DFT results

According to MACE-MPA-0 (machine-learned potential), PdNi7 in P-6m2 has a GH of 77.48 GPa, a VRH Young's modulus of 205.3 GPa, a C11 of 314.9 GPa, a C12 of 157.9 GPa, a C13 of 119.0 GPa and a C33 of 335.2 GPa.

According to r2SCAN meta-GGA, UIrSi2 in Immm (remark: doubtful) has a GH of 75.67 GPa, a VRH Young's modulus of 194.4 GPa, an isotropic Poisson ratio (VRH) of 0.285, a vL (polycrystal) of 4.722 km/s, a transverse wave speed cT in a polycrystalline solid of 2.590 km/s and a Debye temperature derived from elastic moduli of 328.6 K.

According to SevenNet-l3i5 (machine-learned potential), Fe4CoZn5 in P4/mmm has a GH of 50.86 GPa, a VRH Young's modulus of 137.7 GPa, a C11 of 246.2 GPa, a C12 of 120.8 GPa, a C13 of 119.5 GPa and a C33 of 206.2 GPa.

At the EAM (force field) level, Pt3Cu5 in Cmmm shows a GH of 45.39 GPa, a VRH Young's modulus of 125.0 GPa, an isotropic Poisson ratio (VRH) of 0.376, a vL (polycrystal) of 3.872 km/s, a transverse wave speed cT in a polycrystalline solid of 1.724 km/s and a Debye temperature derived from elastic moduli of 251.1 K.

According to EAM (force field), Fe2Pt3Co7 in C2/m has a GH of 50.96 GPa, a VRH Young's modulus of 140.1 GPa, an isotropic Poisson ratio (VRH) of 0.375, a vL (polycrystal) of 4.432 km/s, a transverse wave speed cT in a polycrystalline solid of 1.984 km/s and a Debye temperature derived from elastic moduli of 292.2 K.

According to PET-MAD-S 1.6 (machine-learned potential), GeSeO in P3_1 has a GH of 20.29 GPa, a VRH Young's modulus of 51.08 GPa, a C11 of 51.36 GPa, a C12 of 22.69 GPa, a C13 of 24.15 GPa and a C33 of 80.01 GPa.

At the PET-OMAD-S+D3(BJ) (machine-learned potential) level, GaS in P-3m1 shows a GH of 25.91 GPa, a VRH Young's modulus of 64.29 GPa, a C11 of 115.2 GPa, a C12 of 33.05 GPa, a C13 of 16.09 GPa and a C33 of 48.89 GPa.

According to MACE-MPA-0 (machine-learned potential), Pt3Ni5 in I-4m2 has a GH of 84.45 GPa, a VRH Young's modulus of 224.4 GPa, a C11 of 285.2 GPa, a C12 of 184.2 GPa, a C13 of 180.2 GPa and a C33 of 304.0 GPa.

At the EAM (force field) level, TiTa4W5 in P4/mmm shows a GH of 101.8 GPa, a VRH Young's modulus of 266.6 GPa, a C11 of 340.1 GPa, a C12 of 181.6 GPa, a C13 of 179.9 GPa and a C33 of 335.7 GPa.

According to MACE-MPA-0 (machine-learned potential), UAs2 in P4/nmm has a GH of 54.75 GPa, a VRH Young's modulus of 138.5 GPa, a C11 of 168.9 GPa, a C12 of 98.09 GPa, a C13 of 49.52 GPa and a C33 of 160.2 GPa.

According to PET-OMat-S (machine-learned potential), Mn4GeTe5 in R-3m (remark: not the ground state) has a GH of 24.99 GPa, a VRH Young's modulus of 62.92 GPa, a C11 of 74.11 GPa, a C12 of 23.92 GPa, a C13 of 31.22 GPa and a C33 of 71.07 GPa.

At the PET-OMAD-S (machine-learned potential) level, AgAlSnS4 in C2 shows a GH of 16.93 GPa, a VRH Young's modulus of 43.09 GPa, an isotropic Poisson ratio (VRH) of 0.273, a vL (polycrystal) of 3.709 km/s, a transverse wave speed cT in a polycrystalline solid of 2.074 km/s and a Debye temperature derived from elastic moduli of 241.7 K.

At the r2SCAN meta-GGA level, SiGe in P63mc shows a GH of 63.75 GPa, a VRH Young's modulus of 152.8 GPa, a C11 of 176.5 GPa, a C12 of 45.60 GPa and a C13 of 30.73 GPa.

According to MACE-MPA-0 (machine-learned potential), Zr3Ru2Pt in P4/mmm has a GH of 38.31 GPa, a VRH Young's modulus of 107.1 GPa, a C11 of 248.4 GPa, a C12 of 135.3 GPa, a C13 of 159.6 GPa and a C33 of 186.0 GPa.

According to MACE-MPA-0 (machine-learned potential), TiZr2N in Immm has a GH of 63.82 GPa, a VRH Young's modulus of 164.6 GPa, an isotropic Poisson ratio (VRH) of 0.290, a vL (polycrystal) of 6.041 km/s, a transverse wave speed cT in a polycrystalline solid of 3.286 km/s and a Debye temperature derived from elastic moduli of 423.1 K.

At the MACE-MPA-0 (machine-learned potential) level, MgCoIrSn in F-43m (on the lattice of MgRuIrSn) shows a GH of 45.21 GPa, a VRH Young's modulus of 119.5 GPa, a C11 of 141.5 GPa, a C12 of 96.86 GPa, a C44 of 72.22 GPa and an isotropic Poisson ratio (VRH) of 0.322.

According to GGA-PBEsol, RbNbO3 in R3m (on the lattice of KNbO3) has a GH of 58.15 GPa, a VRH Young's modulus of 155.2 GPa, a C11 of 277.5 GPa, a C12 of 112.2 GPa and a C13 of 87.52 GPa.

According to SevenNet-0 (machine-learned potential), Y2TaP3O in Immm has a GH of 36.08 GPa, a VRH Young's modulus of 97.33 GPa, an isotropic Poisson ratio (VRH) of 0.349, a vL (polycrystal) of 5.325 km/s, a transverse wave speed cT in a polycrystalline solid of 2.567 km/s and a Debye temperature derived from elastic moduli of 315.1 K.

According to EAM (force field), Al2W5 in R-3m has a GH of 92.79 GPa, a VRH Young's modulus of 245.0 GPa, a C11 of 356.4 GPa, a C12 of 162.1 GPa, a C13 of 157.3 GPa and a C33 of 377.4 GPa.

At the PET-OMAD-S (machine-learned potential) level, Sc2PdCu in P4/mmm shows a GH of 41.34 GPa, a VRH Young's modulus of 109.1 GPa, a C11 of 138.2 GPa, a C12 of 81.56 GPa, a C13 of 81.92 GPa and a C33 of 140.8 GPa.

At the MACE-MPA-0 (machine-learned potential) level, InAl2BAs4 in Cm shows a GH of 28.24 GPa, a VRH Young's modulus of 74.23 GPa, an isotropic Poisson ratio (VRH) of 0.314, an empirically predicted hardness HV of 4.265 GPa, a vL (polycrystal) of 4.870 km/s and a transverse wave speed cT in a polycrystalline solid of 2.535 km/s.

At the PET-OMat-S (machine-learned potential) level, UAgP2 in I4/mmm shows a GH of 49.80 GPa, a VRH Young's modulus of 128.2 GPa, a C11 of 170.2 GPa, a C12 of 78.72 GPa, a C13 of 71.63 GPa and a C33 of 131.3 GPa.

At the GFN1-xTB (tight binding) level, zinc-blende TiC shows a GH of 41.42 GPa, a VRH Young's modulus of 115.6 GPa, a relative energy (rocksalt phase = 0) of 275.7 meV/atom, an isotropic Poisson ratio (VRH) of 0.395, a vL (polycrystal) of 7.581 km/s and a transverse wave speed cT in a polycrystalline solid of 3.158 km/s. In experiments on TiC (Fm-3m), the longitudinal speed of sound is 10.12 km/s (ceramic, ultrasonic pulse-echo) and the transverse speed of sound is 6.1 km/s (ceramic, 96% dense, pulse-echo ultrasonic). In experiments on TiC (face centered cubic, Fm-3m), the shear modulus is 186 GPa. In experiments on TiC (phase not stated), the Young's modulus is 450 GPa (fibre, tensile modulus). In experiments on TiC (rock salt, Fm-3m), the Poisson's ratio is 0.182.

According to PET-OMAD-S (machine-learned potential), Au3InSnBi in R3 has a GH of 9.53 GPa, a VRH Young's modulus of 27.54 GPa, a C11 of 92.54 GPa, a C12 of 77.74 GPa, a C13 of 75.99 GPa and a C33 of 117.8 GPa.

According to SevenNet-l3i5 (machine-learned potential), CoPt2Cu3 in Pmmm has a GH of 66.73 GPa, a VRH Young's modulus of 179.2 GPa, an isotropic Poisson ratio (VRH) of 0.343, a vL (polycrystal) of 4.530 km/s, a transverse wave speed cT in a polycrystalline solid of 2.215 km/s and a Debye temperature derived from elastic moduli of 314.9 K.

According to PET-OMat-S (machine-learned potential), LiIrNiGa in F-43m has a GH of 67.61 GPa, a VRH Young's modulus of 177.0 GPa, a C11 of 209.8 GPa, a C12 of 126.8 GPa, a C44 of 93.76 GPa and an isotropic Poisson ratio (VRH) of 0.309.

At the GGA-PBEsol level, Ti2CdCl4 in C2/m shows a GH of 10.60 GPa, a VRH Young's modulus of 26.70 GPa, an isotropic Poisson ratio (VRH) of 0.260, a vL (polycrystal) of 3.069 km/s, a transverse wave speed cT in a polycrystalline solid of 1.748 km/s and a Debye temperature derived from elastic moduli of 200.7 K.

According to PET-OMAD-S (machine-learned potential), SrZn2InGe in I4mm has a GH of 24.56 GPa, a VRH Young's modulus of 63.90 GPa, a C11 of 88.41 GPa, a C12 of 26.94 GPa, a C13 of 39.52 GPa and a C33 of 94.36 GPa.

According to PET-OMat-S (machine-learned potential), Sc8Ge4TeSe3 in R-3m (on the lattice of Sc8Si4TeSe3) has a GH of 41.41 GPa, a VRH Young's modulus of 105.1 GPa, a C11 of 122.5 GPa, a C12 of 46.38 GPa, a C13 of 55.79 GPa and a C33 of 123.1 GPa.

At the r2SCAN meta-GGA level, CaCdO2 in P4/mmm shows a GH of 69.58 GPa, a VRH Young's modulus of 177.3 GPa, a C11 of 221.7 GPa, a C12 of 90.24 GPa and a C13 of 79.00 GPa.

At the MACE-MPA-0+D3(BJ) (machine-learned potential) level, In2Sc3AlN6 in Pm shows a GH of 121.3 GPa, a VRH Young's modulus of 304.5 GPa, an isotropic Poisson ratio (VRH) of 0.255, a vL (polycrystal) of 7.930 km/s, a transverse wave speed cT in a polycrystalline solid of 4.545 km/s and a Debye temperature derived from elastic moduli of 671.7 K.

According to SevenNet-0 (machine-learned potential), Ge3Si2C in P3m1 (remark: doubtful: it relaxed to a cell whose proportions differ from the given one's by over 8%) has a GH of 26.24 GPa, a VRH Young's modulus of 71.64 GPa, a C11 of 107.7 GPa, a C12 of 58.18 GPa, a C13 of 85.48 GPa and a C33 of 175.6 GPa.